Calculated properties

Measurements on Tb2O3 (Ia-3) find a density of 7.91 g/cm³. terbium sesquioxide (Tb2O3) in P6322, #182 was studied in DFT-r2SCAN, where its density equals 7.84 g/cm³ and its energy above competing phases equals 427 meV/atom.